DFT results

VNi in Pm-3m
functional: PBEsol
E_f: 0.02 eV atom⁻¹

PdNiCuSn in Pmmm
functional: SevenNet-0 (machine-learned potential)
E_f: -0.26 eV atom⁻¹